First-principles data

formula, case, functional, remark, "Eth (thermochemical, 0 K) [eV]"
the gas-phase ion-pair formation e⁻ + PbOF2 → PbF2⁺ + O⁻ + e⁻, -, CCSD(T)//ωB97X-D3(BJ), not checked against measurements, 10.78
production of PF3⁻ plus Ni(PF3)2 by dissociative attachment of a free electron to vapor-phase Ni(PF3)3, -, PBE0-D3(BJ)//ωB97X-D3(BJ), not checked against measurements, 1.80
the gas-phase dissociative electron attachment e⁻ + InH2(PH3) → InH2⁻ + PH3, -, CCSD(T)//ωB97X-D3(BJ), not checked against measurements, -1.09
gas-phase dissociative ionization e⁻ + Hf(NMe2)(OH) → Hf(NMe2)⁺ + OH + 2 e⁻, -, B2GP-PLYP-D3(BJ)//ωB97X-D3(BJ), not checked against measurements, 11.49
the gas-phase dissociative electron attachment e⁻ + SiH2(thf) → SiH(thf) + H⁻, thf: tetrahydrofuran, B2GP-PLYP-D3(BJ)//ωB97X-D3(BJ), not checked against measurements, 2.71
gas-phase dissociative ionization e⁻ + CF3OCF=CF2 → CF2CFO + CF3⁺ + 2 e⁻, parent molecule: perfluoro(methyl vinyl ether), r2SCAN-D4//ωB97X-D3(BJ), -, 11.07
the gas-phase dissociative electron attachment e⁻ + SnH(SiH3) → SnH⁻ + SiH3, -, ωB97M-V//ωB97X-D3(BJ), not checked against measurements, 1.11
gas-phase dissociative electron attachment e⁻ + Mg(OMe)2 → Mg(OMe) + OCH3⁻, -, r2SCAN-D4//ωB97X-D3(BJ), not checked against measurements, 2.36